Calculated properties

Al4Zn3Mg3N8 in C2 / PET-OMAD-S+D3(BJ) (machine-learned potential) (remark: doubtful: the cell and its end members may not have kept one structure) / enthalpy of mixing ΔH_mix from the C2/c end members Mg3Al2N4 and Zn3Al2N4 5.082 meV/atom